Calculated properties

Compound  Space group  Case  Functional  Local magnetic moment on Cu [Bohr magnetons]  V_rel [Å^3]  Shortest Cu-Al interatomic distance [Å]
Al  Fm-3m, no. 225  copper on a lattice site  DFT-r2SCAN  0  -5.8  2.78